DFT results

| Crystal | Symmetry | Functional | Result |
|---|---|---|---|
| orthorhombic niobyl phosphate | Pnma | DFT-r2SCAN | electrons per atom (filled shells, Nb 4d) 2.5; band centre from the valence band top (filled shells, Nb 4d) -4.18 eV; electrons per atom (filled shells, P 3p) 1.0; band centre from the valence band top (filled shells, P 3p) -5.35 eV; electrons per atom (filled shells, O 2p) 4.9; band centre from the valence band top (filled shells, O 2p) -2.89 eV |
| Fe4Pd15Bi | P4/mmm | DFT-r2SCAN | electrons per atom (filled shells, Fe 3d) 6.3; band centre from the Fermi level (filled shells, Fe 3d) -4.21 eV; electrons per atom (filled shells, Pd 4d) 9.3; band centre from the Fermi level (filled shells, Pd 4d) -2.95 eV; electrons per atom (filled shells, Bi 6s) 1.7; band centre from the Fermi level (filled shells, Bi 6s) -11.36 eV |
| HgTeI | C2/m | r²SCAN+rVV10 | electrons per atom (filled shells, Hg 5d) 10; band centre from the valence band top (filled shells, Hg 5d) -6.81 eV; electrons per atom (filled shells, Te 5s) 1.9; band centre from the valence band top (filled shells, Te 5s) -11.18 eV; electrons per atom (filled shells, Te 5p) 4.3; band centre from the valence band top (filled shells, Te 5p) -2.58 eV |
| C18H13N3O | P-1 | r²SCAN+rVV10 | electrons per atom (filled shells, C 2p) 2.8; band centre from the valence band top (filled shells, C 2p) -4.92 eV; electrons per atom (filled shells, H 1s) 0.7; band centre from the valence band top (filled shells, H 1s) -5.62 eV; electrons per atom (filled shells, O 2p) 4.6; band centre from the valence band top (filled shells, O 2p) -2.80 eV |
| BaMgSi2 | Pnma | DFT-r2SCAN | electrons per atom (filled shells, Ba 5p) 6.0; band centre from the Fermi level (filled shells, Ba 5p) -13.71 eV; electrons per atom (filled shells, Si 3p) 3.6; band centre from the Fermi level (filled shells, Si 3p) -2.86 eV |
| La2Au3In | Fmmm | DFT-r2SCAN | electrons per atom (filled shells, La 5d) 2.2; band centre from the Fermi level (filled shells, La 5d) -2.49 eV; electrons per atom (filled shells, La 4f) 0.2; band centre from the Fermi level (filled shells, La 4f) -1.82 eV; electrons per atom (filled shells, Au 5d) 9.6; band centre from the Fermi level (filled shells, Au 5d) -4.63 eV |
| CaTiIr2Ga | I-4m2 | DFT-r2SCAN | electrons per atom (filled shells, Ti 3d) 2.8; band centre from the Fermi level (filled shells, Ti 3d) -2.34 eV; electrons per atom (filled shells, Ir 5d) 8.2; band centre from the Fermi level (filled shells, Ir 5d) -2.94 eV; electrons per atom (filled shells, Ga 4s) 1.3; band centre from the Fermi level (filled shells, Ga 4s) -7.19 eV |
| FrRbCu2Te2 | Cm | r²SCAN+rVV10 | electrons per atom (filled shells, Te 5p) 5.0; band centre from the valence band top (filled shells, Te 5p) -3.14 eV |